reaction Ru(cymene)(tmm)* → Ru(cyclo[C(CH(CH3)2)CHCHC(CH2)CHCH])(tmm)* + H* on Ru(0001), cymene: p-cymene, tmm: trimethylenemethane / harmonic transition-state theory on RPBE//rev-vdW-DF2 (remark: the reactant is unbound in this method, so this means little) / log10 k_fwd (s⁻¹) at 200 °C 10.1 / log10 k_fwd (s⁻¹) at 300 °C 10.7 / log10 k_fwd (s⁻¹) at 400 °C 11.0
elementary step CH3CH2CHCH2* + * → CH3CHCHCH2* + H* on Mo(110) / harmonic transition-state theory on r²SCAN+rVV10//rev-vdW-DF2 (remark: the same calculation in rev-vdW-DF2 missed its lab check on barriers) / log10 k_fwd (s⁻¹) at 200 °C 10.8 / log10 k_fwd (s⁻¹) at 300 °C 11.3 / log10 k_fwd (s⁻¹) at 400 °C 11.7 / log10(k_rev/s⁻¹) at 300 °C, per site at unit coverages 4.6 / log10 of the reactive sticking coefficient at 300 °C 0.0